{"compound": "wurtzite GaN", "space_group": "P63mc", "system": "As_N-V_Ga, charge -2, spin 1/2, about Cs symmetry, nucleus: Ga with 3 N at 1.94 to 1.97 Å and 1 As at 2.37 Å, 2.37 Å from the atom with the most spin", "method": "PBEsol on HSE06 geometries", "⁶⁹Ga quadrupole coupling constant [MHz]": -8.21, "integrated spin magnetization in the atom's Voronoi volume [electrons]": 0.043}
{"compound": "monoclinic GaInO4Zn", "space_group": "P2/m", "system": "Sn_Ga-O_i, Ga and Zn ordered in rows, charge 0, spin 1/2, about C1 symmetry, nucleus: Ga with 5 O at 1.84 to 2.06 Å, 1.84 Å from the atom with the most spin", "method": "r²SCAN on HSE06 geometries", "remark": "this charge is never the stable one", "⁶⁹Ga quadrupole coupling constant [MHz]": 12.3, "integrated spin magnetization in the atom's Voronoi volume [electrons]": -0.002}
{"compound": "β-Ga2O3", "space_group": "C2/m", "system": "V_Ga defect, charge -1, spin 1, on the Ga site with 4 O at a mean 1.84 Å, about C2h symmetry, nucleus: Ga with 6 O at 1.93 to 2.10 Å, 3.47 Å from the atom with the most spin, mean of 2 alike", "method": "r²SCAN on HSE06 geometries", "⁶⁹Ga quadrupole coupling constant [MHz]": 12.4, "integrated spin magnetization in the atom's Voronoi volume [electrons]": -0.001}
{"compound": "alpha-quartz O2Si", "space_group": "P3221", "system": "C_Si-Ga_Si, charge 0, spin 1/2, about C1 symmetry, nucleus: Ga with 4 O at 1.77 to 1.95 Å, part of the defect, 3.55 Å from the atom with the most spin", "method": "HSE06 hybrid DFT", "⁶⁹Ga quadrupole coupling constant [MHz]": 53.4, "η": 0.15, "integrated spin magnetization in the atom's Voronoi volume [electrons]": 0.000}